| Compound | Space group | Case | Method | Result |
|---|---|---|---|---|
| SnTaS4 | - | free-standing 2D crystal, +1.5% uniaxial strain in its plane, at right angles to a shortest lattice vector | CHGNet 0.3.0 (machine-learned potential) | strain energy per atom 0.635 meV per atom; uniaxial membrane stress (negative in compression) 0.315 N/m |
| TiAl2BaO6 | Imm2, no. 44 | - | SevenNet-0 (machine-learned potential) | lowest q = 0 optical phonon frequency ν_opt (minus sign if imaginary) -137.8 1/cm |